Within PBEsol+DMFT at 600 K with a fixed double counting, KFeNiAs2 [I-4m2, No. 119] (double counting: fixed, kelvin: 600) is found to have a magnetic ions' share of the states at the poorer edge of the gap by DMFT, taken as 0 if there is no gap or a wide band sets it of 0.0 %.